Formula & Symmetry & Functional & Energy of formation [eV/atom] \\
\hline
TiTa$_{3}$C$_{4}$ & Pm$\bar{3}$m, No. 221 & r2SCAN & -0.8 \\